When Al2RuTh (Cmcm, orthorhombic) is calculated with DFT (r2SCAN), the formation energy per atom is -0.64 eV atom⁻¹.
We ran r2SCAN+rVV10 on CaLa2Se4 (I-42d, tetragonal) and found that its formation energy per atom is -2.35 eV atom⁻¹.
When Cu2Na2O6Te (C2/m, monoclinic) is calculated with DFT-PBE, the formation energy per atom is -1.08 eV atom⁻¹.
When Co3InPt4 (P4/mmm, tetragonal) is calculated with DFT (r2SCAN), the formation energy per atom is -0.21 eV atom⁻¹.
We ran DFT (r2SCAN) on LaMgSn (Pnma, orthorhombic) (no spin) and found that its formation energy per atom is -0.69 eV atom⁻¹.
When As3Mn4Rb (P4/mmm, tetragonal) is calculated with DFT-PBE, the formation energy per atom is -0.23 eV atom⁻¹.
We ran r2SCAN+rVV10 on C6Cl2Hf3Ta4 (P-3m1, trigonal) and found that its formation energy per atom is -1.09 eV atom⁻¹.
We ran r2SCAN+rVV10 on Ag2KLaTe4 (I4mm, tetragonal) and found that its formation energy per atom is -0.88 eV atom⁻¹.
We ran DFT (r2SCAN) on LiCaClF2 (P4/nmm) and found that its formation energy per atom is -3.30 eV atom⁻¹.
We ran DFT (r2SCAN) on Ba5Nb2O9(O2) (C2/m) and found that its formation energy per atom is -2.95 eV atom⁻¹.
When O4SiVZn (Imma, orthorhombic) is calculated with DFT (r2SCAN), the formation energy per atom is -2.39 eV atom⁻¹.
We ran DFT (r2SCAN) on Ag5Cd2O6 (P-31m, trigonal) and found that its formation energy per atom is -0.38 eV atom⁻¹.